{"compound": "TiTa2IrCo8", "space_group": "Cm", "method": "DFT-LDA", "density of states within about 0.4 eV of the Fermi level [states/eV per atom]": 1.169}
{"compound": "MoSi7C8", "space_group": "R3m", "method": "GFN1-xTB (tight binding)", "density of states within about 0.4 eV of the Fermi level [states/eV per atom]": 0.200}
{"compound": "TaMo3S7Te", "space_group": "Cm", "method": "vdW-DF-cx", "density of states within about 0.4 eV of the Fermi level [states/eV per atom]": 0.260}
{"compound": "Fe2PtPd", "space_group": "P4/mmm", "system": "FM state", "method": "PW91", "density of states within about 0.4 eV of the Fermi level [states/eV per atom]": 0.722, "spin polarisation near the Fermi level [%]": -43.75, "largest spin moment on one atom [μB]": 2.907}
{"compound": "Ta3AlC2 MAX phase", "system": "-1% [1-100] uniaxial strain", "method": "GGA-PBE", "density of states within about 0.4 eV of the Fermi level [states/eV per atom]": 0.193, "energy relative to the unstrained cell [meV/atom]": 1.672, "uniaxial stress, positive in tension [GPa]": -4.054}
{"compound": "Mo12Pt2AgAl", "space_group": "P2/m", "method": "SCAN", "density of states within about 0.4 eV of the Fermi level [states/eV per atom]": 0.766}
{"compound": "WTa3Se4Te4", "space_group": "P3m1", "system": "+1% uniaxial strain along [0001]", "method": "rVV10", "remark": "doubtful", "density of states within about 0.4 eV of the Fermi level [states/eV per atom]": 0.602}
{"compound": "MnFe2CoNi8", "space_group": "P4/mmm", "system": "-3% [001] uniaxial strain", "method": "GGA-PBE", "density of states within about 0.4 eV of the Fermi level [states/eV per atom]": 0.880, "spin polarisation near the Fermi level [%]": -43.01, "largest spin moment on one atom [μB]": 3.094, "energy relative to the unstrained cell [meV/atom]": 5.360, "uniaxial stress, positive in tension [GPa]": -4.821}